Compound, Space group, Case, Functional, Distance between Os and its closest neighboring atom at the core [angstrom], Löwdin atomic charge of Os at the dislocation core [e], Lowest-energy site to core center distance [angstrom], ΔV/V (Voronoi) of its most favorable site in the clean core [%]
Al, Fm-3m, "Os on Al's site at the 1/2⟨110⟩ 60° dislocation, Burgers vector 1/2⟨110⟩, line along ⟨110⟩, glide plane (111), one defect per 8.5 Å of line", PBEsol, 2.62, 0.13, 2.9, -2.3